With RPBE-D3//r2SCAN+rVV10, we obtain for RuO4 on the clean rutile TiO2(110) surface (molecular adsorption, coverage 0.87 nm⁻²) (remark: not checked against measurements; depends on the slab's thickness) an adsorbate binding energy Eb (more negative = stronger binding) of -0.89 eV.
With ωB97M-V/SMD//B3LYP-D4, we obtain for the aqueous cleavage of the Si-O bond of Si(OH)2F-OSiH3 (a cluster model of SiO2) by water (3 further explicit waters, in pure water, associative path) (remark: this method missed its lab check) a ΔE_elec of the adduct intermediate Int3 vs. separated reactants of -9.2 kJ/mol, a ΔE_elec of TS4 (Si–O cleavage) vs. separated reactants of -6.9 kJ/mol and an electronic energy of the product complex relative to the isolated reactants of -30.4 kJ/mol.
With optB88-vdW//rev-vdW-DF2, we obtain for cleavage of bromine from surface-bound MoBr4, with MoBr3 and Br both staying adsorbed, on tetragonal MoSi2(112) terminated by silicon (remark: the same calculation in rev-vdW-DF2 missed its lab check; it probably has a faster way to split) an ETS − EIS, with the adsorbed reactant as initial state of 0.04 eV and an ETS − E(gas-phase reactant) of -2.93 eV.
Calculations on Hf on In's site next to a vacancy of Ga in InGaZnO4 (space group P2/m) (Ga and Zn ordered in rows, charge -1, spin 1/2, on the In site with 6 O at a mean 2.19 Å, about C1 symmetry, nucleus: O with 2 Ga at 1.89 to 1.91 Å and 1 Zn at 2.00 Å, 2.59 Å from the atom with the most spin) with DFT-HSE06 yield an atomic p spin population ρp (PAW sphere) of 0.032 electrons.
Calculations on the gas-phase addition RuO4 + NH3 → RuO2(NH2O)(OH) with ωB97M-V//ωB97X-D3(BJ) yield a κ_Eckart (highest TS, 100 °C) of 2.2, a κ_Eckart (highest TS, 200 °C) of 1.6, a κ_Eckart (highest TS, 300 °C) of 1.4 and a κ_Eckart (highest TS, 400 °C) of 1.2.
With transition-state theory on rev-vdW-DF2//r2SCAN+rVV10, we obtain for the reaction PH3(g) → PH2* + H* (dissociative adsorption; PH2 goes to the Ga rest atom and H to the Ga adatom) at an adatom and the nearest rest atom (bare Ga and bare Ga) on clean GaN(0001) surface with gallium adatoms in a (2×2) arrangement (1.05 nm² slab cell) (remark: r2SCAN+rVV10 missed its lab check on barriers) a log10 r (r in s⁻¹ per free site), from the gas phase at 1 Torr and 700 °C of 4.2, a log10 r (r in s⁻¹ per free site), from the gas phase at 1 Torr and 900 °C of 4.0, a log10 r (r in s⁻¹ per free site), from the gas phase at 1 Torr and 1100 °C of 3.8, a log10(k/s⁻¹) from the adsorbed state at 700 °C of 10.0, a log10(k/s⁻¹) from the adsorbed state at 900 °C of 10.5 and a log10(k/s⁻¹) from the adsorbed state at 1100 °C of 10.9.
Calculations on the reaction WF6 → WF5* + F* (dissociative adsorption) on unpassivated Ru(0001) surface (1.01 nm² slab cell) with rev-vdW-DF2//r2SCAN+rVV10 (remark: not checked against measurements) yield a precursor-state adsorption energy before reaction (negative = bound) of -0.62 eV, an E(product) − E(separated reactants) of -0.77 eV and a reaction energy ΔE, separated reactants → product, at the most favorable site found of -0.90 eV.
With CCSD(T)//ωB97X-D3(BJ), we obtain for the gas-phase dissociative electron attachment e⁻ + YEtCl2 → YEtCl⁻ + Cl (remark: not checked against measurements) a 0 K thermochemical limit for the reaction of 4.16 eV.
Calculations on the reaction O-H* + HfCp(NMe2)3 → O-Hf(C5H5)(NMe2)2* + HNMe2 (HfCp(NMe2)3 = (cyclopentadienyl)tris(dimethylamido)hafnium) at a full inhibitor layer of bis(dimethylamino)dimethylsilane (bound by SiMe2(NMe2)2 + H* → SiC4H12N* + C2H7N; 2.1 per nm²) on a-SiO2 (4.1 OH/nm²) (lateral cell area: 1.45 nm²) with rev-vdW-DF2//r2SCAN+rVV10 (remark: not checked against measurements; an unconfirmed saddle; one patch of a glass that a learned potential made; the slab has a lower form) yield an apparent barrier (transition state vs. separated reactants) of -0.04 eV, an ETS − EIS, with the adsorbed state as initial state (IS) of 0.69 eV and a ΔE‡ shift of the TS level by the inhibitor (inhibited − uninhibited, best site on each) of 1.43 eV.
With DFT-r2SCAN, we obtain for V_O defect in the interface region of a-HfO2 on a-InGaZnO4 (at a depth of 0.7 Å in amorphous HfO2 from interface 2, with 2 Hf and 1 Zn nearest neighbors) (remark: one site in one model; shallow levels aren't counted; a lower structure may be missing) an equilibrium charge state over the entire bandgap of amorphous InGaZnO4 of 2 e.
Calculations on polar orthorhombic (Pca21) ZrO2 with Sc on 3.12% of the cation sites and Ta on 3.12% of the cation sites (stress-free, one quasi-random Zr30ScTaO64 cell) with DFT-PBEsol (remark: not checked against measurements) yield a B_VRH of 206 GPa and a polycrystalline shear modulus in the Hill approximation of 103 GPa.
With ωB97M-V/SMD//B3LYP-D4, we obtain for Si(OSiH3)2(OH)-OSiH3 (SiO2 cluster model) + H3PO4 + H3O⁺ at TS1 of aqueous Si-O bond cleavage (3 further explicit waters, etchant at 1 mol/L, its parts already together, associative path; at this point: Si-O forms) a bond order (Wiberg) of the Si–O linkage to the departing fragment of 0.73, a partial charge on the central Si from IAO population analysis of 1.89 e, a q_IAO(leaving O) of -1.00 e and a Wiberg bond order of the Si–O bond being formed of 0.26.